DFT-r2SCAN run on 8H-zinc sulphide (space group P63mc) finished: theoretical density = 4.13 g/cm^3, energy above the convex hull of competing phases = -599 meV per atom, cohesive energy (E_coh) = 3.19 eV atom⁻¹; vs expt.: ZnS (phase not stated): cohesive energy = 3.18 eV per atom (heats of formation); ZnS (β, hexagonal 6mm, P63mc): density = 4.1 g/cm³ (single crystal)